DFT results

4H-SiC, N–N defect pair (N_i–N_i), 4H polytype, charge -1, spin 1/2, about C1 symmetry, nucleus: C with 4 Si at 1.82 to 1.94 Å, 2.36 Å from the atom with the most spin by DD-PBE0 on HSE06 geometries (remark: this charge is never the stable one) → ¹³C Fermi contact term a 47.5 MHz, anisotropic ¹³C HFC A_aniso (A∥ = A_iso + 2A_aniso) 6.16 MHz, Voronoi atomic spin population ρ 0.060 electrons